First-principles data

DFT (r2SCAN) gives MgCd$_2$HgSe$_4$ (#156) (same cell size and shape as MgCd$_2$HgS$_4$) a mean nearest-neighbour (NN) spacing of 2.517 Å and an average nearest-neighbor distance at the 4-coordinate Se site of 2.530 Å.
PET-OMat-S (machine-learned potential) predicts that LaAuZn$_2$Ge (#44) (remark: without LO-TO splitting) has a highest-frequency Γ mode without LO–TO splitting of 219 1/cm.